First-principles data

At the PBEsol level, orthorhombic As2 Mg1 Ni5 (space group Immm) shows a net magnetic moment μ of 0.00 μ_B/atom.
At the HSE06 level, Na4SeO5 (space group P-1) shows a calculated bandgap of 3.38 eV.
At the r²SCAN+rVV10 level, a (110)-oriented surface of orthorhombic As6 Ca5 Ga2 (space group Pbam) (remark: may be polar) shows an E$_{surf}$ of 0.92 J/m².
According to G0W0 from r²SCAN (with r²SCAN's spin-orbit coupling added), orthorhombic Al2 S1 Te2 (space group Pmmn) has a calculated min. direct gap (G0W0, incl. SOC) of 3.33 eV and a calculated minimum direct gap minus fundamental gap from G0W0 with spin-orbit coupling of 0.38 eV.
At the r2SCAN level, a (001)-oriented surface of monoclinic Ba6 Bi1 P3 (space group P2$_1$/m) (remark: may be polar) shows an E$_{surf}$ of 0.52 J/m².
According to the study of a defect (r²SCAN, against HSE06's band edges, with one trapped carrier's self-interaction removed), a $\mathrm{Y_{Hf}}$ center in rhombohedral Ag2 Hf1 O6 Te1 (space group R3) has a defect formation energy at mid-gap under the most favorable growth conditions of 1.23 eV.
At the r2SCAN level, a (211)-oriented surface of cubic La2 O7 Pd2 (space group Fd$\bar{3}$m) shows an E$_{surf}$ of 1.35 J/m².
According to r2SCAN, the (013) surface of HfCoAs (space group Pnma) (no spin) has a WF of 3.99 eV.